DFT results

BaVF6 [R-3] by WC (remark: doubtful: it includes the strain energy of another functional's geometry) → E_f -3.42 eV/atom
NiO2 [R-3m], sheet, 4 layers by TASK → calculated minimum direct energy gap 1.755 eV
ScZr4Se8 [R-3m], neutral C in an interstitial position (C_i), calculated in a cell of 26 atoms by GFN1-xTB (tight binding) (remark: doubtful: it relaxed to a cell whose proportions differ from the given one's by over 8%) → average DOS within approximately ±0.4 eV of the Fermi level 2.229 states/eV per atom
GeSb4S7 [P2_1/m], P on the S site (PS) (site 6 of 7), substituted fraction x = 1/28 by r²SCAN+rVV10 → substitutional energy 1.79 eV
InGeGaTe3 [P3m1], (11-20)-oriented surface, d_slab = 4.2 Å by r²SCAN (remark: doubtful: it includes the strain energy of another functional's geometry) → E_surf 0.08 J m⁻²
PdIn [Pm-3m], Pt on the In site (PtIn), substituted fraction x = 1/16 by r²SCAN → average DOS within approximately ±0.4 eV of the Fermi level 0.337 states/eV per atom
BaRu2BP [I4mm] by LDA → average DOS within approximately ±0.4 eV of the Fermi level 0.334 states/eV per atom
YInGeS4 [P21], Zr substituting for Y, 1 in 4 by HISS (remark: doubtful) → calculated largest energy gap near the Fermi level 1.357 eV
CaY2Au3 [P4/mmm], (101)-oriented surface, d_slab = 10.1 Å by rVV10 (remark: doubtful: it includes the strain energy of another functional's geometry) → E_surf 1.30 J m⁻²
Hf4ZrTiN6 [P3] by r²SCAN+D3(BJ) → average DOS within approximately ±0.4 eV of the Fermi level 0.265 states/eV per atom
BaInP [Pnma], (100)-oriented surface, d_slab = 3.8 Å by GGA-PBEsol → ionization potential 3.15 eV
Nb3Al2 [P4/mbm], (100)-oriented surface, d_slab = 7.0 Å by r²SCAN → work function Φ 4.18 eV